Calculated properties

## silver bismuth cadmium oxide Ag₃BiCd₂O₆ (C2/m, monoclinic), 300 K
DFT-r2SCAN results
heat-carrier mean free path (median): 79 nm
median group velocity of heat-carrying phonons: 2.3 km/s
median phonon scattering time for heat-carrying modes: 35 ps

## barium gallium telluride BaGa₂Te₄ (Cccm, orthorhombic), 300 K
r2SCAN+rVV10 results
heat-carrier mean free path (median): 29 nm
median group velocity of heat-carrying phonons: 1.5 km/s
median phonon scattering time for heat-carrying modes: 19 ps